We ran HSE06 on a copper–fluorine defect pair (Cu(Zn)–F(O)) in wurtzite zinc monoxide in P63mc (q = +1, S = 1/2, approximate Cs symmetry) and found that its N↑ − N↓ summed over all Cu atoms is 0.76 electrons, its N↑ − N↓ summed over all F atoms is 0.00 electrons, its N↑ − N↓ summed over all O atoms is 0.23 electrons and its N↑ − N↓ summed over all Zn atoms is 0.01 electrons.
When substitutional copper on the silicon site in sinoite (disilicon dinitride oxide) (q = +1, S = 2, approximate C1 symmetry) is calculated with r2SCAN on HSE06 geometries, the N↑ − N↓ summed over all Cu atoms is 0.90 electrons, the N↑ − N↓ summed over all N atoms is 2.66 electrons, the N↑ − N↓ summed over all O atoms is 0.42 electrons and the N↑ − N↓ summed over all Si atoms is 0.02 electrons.
We ran PBEsol on HSE06 geometries on substitutional copper on the titanium site in anatase titanium(IV) oxide in I41/amd (q = +2, S = 5/2, approximate Cs symmetry) (remark: a lower, rearranged state exists) and found that its N↑ − N↓ summed over all Cu atoms is 0.95 electrons, its N↑ − N↓ summed over all O atoms is 4.13 electrons and its N↑ − N↓ summed over all Ti atoms is -0.08 electrons.